r2SCAN+rVV10//rev-vdW-DF2 run on CH3/γ-TiAl(110) (Al-terminated) (remark: the same calculation in rev-vdW-DF2 missed its lab check on binding energies; the slab's lower magnetic state isn't used) finished: Gibbs adsorption energy within the harmonic approximation at 200 °C and 10 Pa = -0.55 eV, Gibbs adsorption energy within the harmonic approximation at 300 °C and 10 Pa = -0.34 eV, Gibbs adsorption energy within the harmonic approximation at 400 °C and 10 Pa = -0.12 eV
ωB97M-V//ωB97X-D3(BJ) run on dissociative ionization of gas-phase CuCl(PF3) by electron impact to give Cu(PF3)⁺ + Cl + 2e⁻ (remark: not checked against measurements) finished: reaction threshold energy from thermochemistry at 0 K = 11.34 eV
DFT-PBEsol run on (-111) facet of monoclinic HfO2 hydroxylated to 2.3 terminal and 2.3 bridging OH sites per nm², band of the bend of OH bonded to two Hf (the 2nd highest in wavenumber of 5 such; 2 modes per cell) at the reacting site after the step (O)2HfCl2* + H2O → (O)2HfCl(OH)* + HCl (earlier: HfCl4 binds at O-H and loses Cl as HCl, then the grafted group loses Cl as HCl to another O-H), cell area 1.3 nm² (remark: such values missed their lab check in r2SCAN+rVV10; the product may have lower forms) finished: harmonic freq. (intensity-weighted avg.) = 1023 1/cm
r2SCAN on HSE06 geometries run on alpha-quartz SiO2 (P3221), B on Si's site next to N on O's site, charge 0, spin 1, about C1 symmetry, nucleus: O with 1 B at 1.42 Å and 1 Si at 1.60 Å, 2.43 Å from the atom with the most spin (remark: the ground state is unsure; HSE06, which gave the structure, may spread the hole too far) finished: ¹⁷O CQ = -5.80 MHz, atomic spin population (Voronoi partitioning) = 0.039 electrons